{"formula": "Pt2Se10Sn3", "sg": "P-3m1", "case": "(0001) biaxial strain, ε = -2%", "xc": "r2SCAN+D3(BJ)", "lattice constant a [Å]": 3.709, "lattice constant c [Å]": 29.82, "density [g/cm³]": 7.177, "mean distance to the nearest neighbour [Å]": 2.612, "shortest distance from Sn to its first shell of neighbours [Å]": 2.680, "longest distance from Sn to its first shell of neighbours [Å]": 2.683}
{"formula": "NbMn8Ni3", "sg": "P3m1", "xc": "N12", "remark": "doubtful", "energy of formation [eV per atom]": 0.01}
{"formula": "Br2IOTa", "sg": "C2/m", "xc": "mBEEF", "computed band gap [eV]": 1.79}
{"formula": "MoW6", "sg": "C2/m", "xc": "WC", "density of states within about 0.2 eV of the Fermi level [states/eV per atom]": 0.489}